Compound & Symmetry & Theory & F$_{vib}$ including zero-point energy at 50 K [meV per atom] & F$_{vib}$ including zero-point energy at 100 K [meV per atom] & F$_{vib}$ including zero-point energy at 200 K [meV per atom] & F$_{vib}$ including zero-point energy at 298 K [meV per atom] & F$_{vib}$ including zero-point energy at 600 K [meV per atom] & F$_{vib}$ including zero-point energy at 1000 K [meV per atom] \\
\hline
CoSb3 & Im-3 & r2SCAN & 29 & 26 & 6 & -24 & -161 & -401 \\